Computed values

At the DFT-PBEsol level, Co (P63/mmc) (under a sustained equitriaxial tensile stress of 2 GPa) shows an a of 2.464 angstrom and a c-axis lattice parameter of 3.980 angstrom.
According to DFT (LDA), a rutile TiO2/HfO2 (110) superlattice (alternating blocks of 2 and 2 cation planes, no applied stress, P-1, directions indexed on the ideal rutile cell, taking a ≤ b) (remark: not checked against measurements) has an a of 4.693 angstrom, a lattice parameter b of 4.700 angstrom, a c-axis lattice constant of 3.084 angstrom, a volume per formula unit of 34.01 Å3 and a maximum lattice angle deviation from 90° of 1.4 °.
At the DFT (r2SCAN) level, Pca2₁ HfO2 with 6.25% Eu on cation sites, compensated by vacancies on 1.56% of O sites (relaxed lattice parameters and positions (zero stress), one Hf30Eu2O63 SQS, no configurational averaging) (remark: not checked against measurements) shows a lattice constant a of 5.269 angstrom, a lattice constant b of 5.051 angstrom and a c-axis lattice parameter of 5.093 angstrom.
At the DFT (LDA) level, Pca2₁ Hf0.5Zr0.5O2 with 3.12% Mg on cation sites, compensated by vacancies on 1.56% of O sites ((001) film, in-plane biaxial strain -3%, a single quasi-random Zr16Hf15MgO63 configuration) (remark: not checked against measurements) shows a lattice constant a of 5.032 angstrom, a lattice constant b of 4.846 angstrom and a c-axis lattice parameter of 5.137 angstrom.
At the DFT (r2SCAN) level, layered hexagonal (held flat) GaN with Zn on 2.08% of the cation sites and O on 2.08% of the anion sites (stress-free, one quasi-random Ga47ZnN47O cell) (remark: not checked against measurements) shows a lattice constant a of 3.303 angstrom and a c-axis lattice parameter of 4.753 angstrom.
According to DFT (r2SCAN), a random wurtzite Al0.917B0.083N alloy has a lattice constant a of 3.063 angstrom, a lattice constant c of 4.917 Å, a mean nearest-neighbour Al-N distance of 1.886 angstrom and a mean nearest-neighbour B-N distance of 1.667 angstrom.
According to DFT (LDA), Lu-doped wurtzite Al0.83Sc0.17N with Lu on 8.33% of cation sites (relaxed lattice parameters and positions (zero stress), one Al36Sc8Lu4N48 SQS, no configurational averaging) (remark: not checked against measurements) has a lattice constant a of 3.217 angstrom and a c-axis lattice parameter of 4.966 angstrom.
At the r2SCAN+rVV10 level, TiO2 (rutile) (film orientation (001), coherent with MoO2 substrate, space group I-4, ideal rutile basis with a ≤ b) (remark: not checked against measurements) shows an a of 4.848 angstrom, a lattice parameter b of 4.848 angstrom, a c-axis lattice constant of 2.883 angstrom and a volume per formula unit of 33.88 Å3.